CuAl (112̄0) [P6̄m2] (8.3 Å thick layer) was studied in DFT (PBE), where its WF equals 4.11 eV. Ga₃Ge₂ (101̄1) [R3̄m] (7.9 Å thick layer) was studied in rev-vdW-DF2, where its WF equals 4.30 eV. The (111) surface of L12 TiZn3 [Pm-3m] (8.9 Å film) was studied in revPBE, where its WF equals 3.59 eV. Within r2SCAN+rVV10, Pt₂Mo (001) [Immm] (4.1 Å thick layer) is found to have a WF of 5.77 eV.